formula  symmetry  case  method  result
monoclinic Pb2VO2(SeO3)2Cl  #4  r²SCAN-relaxed geometry  PBEsol-1/2  computed direct gap Eg^dir 1.97 eV
tetragonal NaInTe2  #140  -  rVV10  computed energy band gap 0.40 eV